Calculated properties

## Co2VO5 (C2/c)
r2SCAN+U results
largest altermagnetic splitting: 0.34 eV
mean altermagnetic splitting: 0.070 eV
lead of the best altermagnetic order over the best other: 2.0 meV per magnetic atom

## BNO4 (P21/c)
r2SCAN+rVV10 results
volume: 12 Å³ per atom